formula & space group & system & functional & theoretical E_gap [eV] \\
\hline
trigonal Ni2TaP2(10-11) & P-3m1 & 13.8 Å thick film & HSE06 & 0.00 \\